Calculated properties

According to PBEsol on HSE06 geometries, B_Ga–N_i in alpha-GaN (charge 0, spin 1/2, about Cs symmetry, nucleus: N with 1 N at 1.35 Å, 1 B at 1.50 Å and 1 Ga at 2.17 Å, part of the defect and with the most spin) has an isotropic ¹⁴N hfcc of 16.3 MHz, an axial part b of the ¹⁴N hyperfine interaction (A∥ = a_iso + 2b) of 29.1 MHz, a C_Q(¹⁴N) of -4.08 MHz and a site spin magnetisation (Voronoi-cell integration) of 0.552 electrons.
According to PBEsol on HSE06 geometries, Ti_Si–Va_N in beta-Si3N4 (charge 0, spin 1/2, on the N site with 3 Si at a mean 1.73 Å, about Cs symmetry, nucleus: N with 3 Si at 1.73 to 1.75 Å, 3.51 Å from the atom with the most spin, mean of 2 alike) has an isotropic ¹⁴N hfcc of 5.90 MHz, an axial part b of the ¹⁴N hyperfine interaction (A∥ = a_iso + 2b) of 1.14 MHz, a C_Q(¹⁴N) of -2.21 MHz and a site spin magnetisation (Voronoi-cell integration) of 0.022 electrons.
At the HSE level, the Mg_Al defect in wurtzite AlN (space group P6_3mc) (charge 0, spin 1/2, about C3v symmetry, nucleus: N with 3 Al at 1.91 Å and 1 Mg at 2.25 Å, with the most spin) shows an isotropic ¹⁴N hfcc of 16.9 MHz, an axial part b of the ¹⁴N hyperfine interaction (A∥ = a_iso + 2b) of 31.3 MHz, a C_Q(¹⁴N) of 5.20 MHz, an electric field gradient asymmetry parameter of 0.00, a site spin magnetisation (Voronoi-cell integration) of 0.661 electrons and a s-orbital spin population in the atom's PAW sphere of 0.015 electrons.